Calculated properties

gas-phase reaction e + InH₃ → InH₂ + H⁺ + 2e; B2GP-PLYP-D3(BJ)//ωB97X-D3(BJ) (remark: not checked against measurements); 0 K thermochemical threshold energy: 16.53 eV
dissociative (e,2e) ionization of gas-phase AlCl₃(OH₂) to H₂O⁺ and neutral AlCl₃; B2GP-PLYP-D3(BJ)//ωB97X-D3(BJ) (remark: not checked against measurements); 0 K thermochemical threshold energy: 13.59 eV
the gas-phase dissociative ionization e⁻ + SiOBr2 → SiBr2 + O⁺ + 2 e⁻; ωB97M-V//ωB97X-D3(BJ) (remark: not checked against measurements); 0 K thermochemical threshold energy: 19.14 eV
gas-phase dissociative electron attachment e⁻ + ZrCpMe2 → ZrCpMe + CH3⁻; r2SCAN-D4//ωB97X-D3(BJ) (remark: not checked against measurements); 0 K thermochemical threshold energy: 2.90 eV
reaction Ru(OAc)₂(g) + e⁻ → Ru(OAc)⁺(g) + OAc(g) + 2e⁻; B2GP-PLYP-D3(BJ)//ωB97X-D3(BJ) (remark: not checked against measurements); 0 K thermochemical threshold energy: 11.91 eV
gas-phase dissociative electron attachment e⁻ + SiMe3(NHtBu) → SiMe2(NHtBu) + CH3⁻; r2SCAN-D4//ωB97X-D3(BJ) (remark: not checked against measurements); 0 K thermochemical threshold energy: 3.67 eV
gas-phase ion-pair formation e⁻ + SeMe(NHMe) → Se(NHMe)⁺ + CH3⁻ + e⁻; ωB97M-V//ωB97X-D3(BJ) (remark: not checked against measurements); 0 K thermochemical threshold energy: 10.31 eV
electron-impact fragmentation of NbCl₃ gas into the cation NbCl₂⁺ and the atomic anion Cl⁻; B2GP-PLYP-D3(BJ)//ωB97X-D3(BJ) (remark: not checked against measurements); 0 K thermochemical threshold energy: 8.83 eV
gas-phase dissociative electron attachment e⁻ + GeCpCl3 → GeCl3 + Cp⁻; r2SCAN-D4//ωB97X-D3(BJ) (remark: not checked against measurements); 0 K thermochemical threshold energy: 0.62 eV
reaction SiCl₃(NCO)(g) + e⁻ → SiCl₃⁺(g) + NCO(g) + 2e⁻; PBE0-D3(BJ)//ωB97X-D3(BJ) (remark: not checked against measurements); 0 K thermochemical threshold energy: 12.89 eV
gas-phase dissociative electron attachment e⁻ + YCl3(SMe2) → YCl3⁻ + Me2S; B2GP-PLYP-D3(BJ)//ωB97X-D3(BJ) (remark: not checked against measurements); 0 K thermochemical threshold energy: -0.13 eV
gas-phase dissociative ionization e⁻ + SiMe2(NMe2)2 → SiMe(NMe2)2 + CH3⁺ + 2 e⁻; r2SCAN-D4//ωB97X-D3(BJ) (remark: not checked against measurements); 0 K thermochemical threshold energy: 13.73 eV
dissociative (e,2e) ionization of gas-phase SiH(NH₂) to NH₂⁺ and neutral SiH; B2GP-PLYP-D3(BJ)//ωB97X-D3(BJ) (remark: not checked against measurements); 0 K thermochemical threshold energy: 15.54 eV
the gas-phase dissociative electron attachment e⁻ + SOF4 → SF4⁻ + O; r2SCAN-D4//ωB97X-D3(BJ) (remark: not checked against measurements); 0 K thermochemical threshold energy: 1.97 eV
electron-impact fragmentation of OsI₄ gas into the cation OsI₃⁺ and the atomic anion I⁻; PBE0-D3(BJ)//ωB97X-D3(BJ) (remark: not checked against measurements); 0 K thermochemical threshold energy: 7.19 eV
gas-phase ion-pair formation e⁻ + ScCl2(OEt) → ScCl2⁻ + OEt⁺ (rearranged) + e⁻; PBE0-D3(BJ)//ωB97X-D3(BJ) (remark: not checked against measurements); 0 K thermochemical threshold energy: 9.87 eV